HSE06 gives Sc3Ti4Ta3O20 in Cmmm a theoretical Eg^dir of 3.95 eV and a bandgap calculated with spin–orbit coupling (SOC) of 3.83 eV.